Simulation summary

Q: What does r2SCAN meta-GGA give for substitutional O_N in the TiN(001)-electrode/a-Al2O3/TiN(001)-electrode stack (in the electrode, 4.2 Å from interface 1, coordinated by 6 Ti, 8.6×10¹³ cm⁻²) (remark: one site in one model)?
A: The d(O–Ti), shortest bond of the O atom is 2.16 angstrom and the net atomic charge of O from Bader analysis is -1.46 e.